Simulation summary

Li7P3S11 (space group P-1) by r2SCAN => bandgap pressure coefficient αP -56.9 meV/GPa, calculated hydrostatic deformation potential of the gap (dE_g/dlnV) 1.38 eV, calculated hydrostatic deformation potential of the lowest direct gap (dE/d ln V) 1.34 eV, B 24.3 GPa
PtIn6Si2O9 (space group Fm-3m) by r2SCAN => bandgap pressure coefficient αP 40.7 meV/GPa, calculated hydrostatic deformation potential of the gap (dE_g/dlnV) -6.02 eV, calculated hydrostatic deformation potential of the lowest direct gap (dE/d ln V) -6.10 eV, B 148 GPa
CaO2 (space group C2/c) by r2SCAN => bandgap pressure coefficient αP 25.0 meV/GPa, calculated hydrostatic deformation potential of the gap (dE_g/dlnV) -2.47 eV, calculated hydrostatic deformation potential of the lowest direct gap (dE/d ln V) -3.61 eV, B 98.7 GPa
Pr(SO4)(OH) (space group P21/c) by r2SCAN (remark: 4f levels left out) => bandgap pressure coefficient αP 11.9 meV/GPa, calculated hydrostatic deformation potential of the gap (dE_g/dlnV) -1.02 eV, B 85.5 GPa
Al2AsSe4 (space group P4/nnc) by r2SCAN+rVV10 => bandgap pressure coefficient αP 5.2 meV/GPa, calculated hydrostatic deformation potential of the gap (dE_g/dlnV) -0.15 eV, calculated hydrostatic deformation potential of the lowest direct gap (dE/d ln V) -1.91 eV, B 28.7 GPa
Mn2GaCrO6 (space group P1) by r2SCAN+U => bandgap pressure coefficient αP -1.5 meV/GPa, calculated hydrostatic deformation potential of the gap (dE_g/dlnV) 0.30 eV, calculated hydrostatic deformation potential of the lowest direct gap (dE/d ln V) 0.63 eV, slope of ln(magnetic moment) vs. ln(volume) 0.26, B 202 GPa
BaSn(OH)6 (space group P21/c) by r2SCAN => bandgap pressure coefficient αP 33.1 meV/GPa, calculated hydrostatic deformation potential of the gap (dE_g/dlnV) -1.45 eV, calculated hydrostatic deformation potential of the lowest direct gap (dE/d ln V) -1.53 eV, B 43.7 GPa
Ca3FeAlZr2SiO12 (space group I-42d) by r2SCAN+U => bandgap pressure coefficient αP 6.1 meV/GPa, calculated hydrostatic deformation potential of the gap (dE_g/dlnV) -0.81 eV, calculated hydrostatic deformation potential of the lowest direct gap (dE/d ln V) -0.80 eV, slope of ln(magnetic moment) vs. ln(volume) 0.02, B 133 GPa